Calculated properties

CuLiCs2Cl6 in I4/mmm | r2SCAN+rVV10 | mn* parallel to the (001) plane 5.0 m_e | electron effective mass along [001] 14 m_e
CdNH2I in Pmma | r2SCAN+rVV10 | electron effective mass along a 0.26 m_e | me* along b 0.32 m_e | electron effective mass along [001] 0.33 m_e